Ni₁₃Y₃B₂ in P6/mmm, +1.5% biaxial strain in the (0001) plane
functional: TPSS
volume: 12.8 A^3/atom

Zn₃MgTe₄ in I-42m
functional: GGA-PBEsol
volume: 29.3 A^3/atom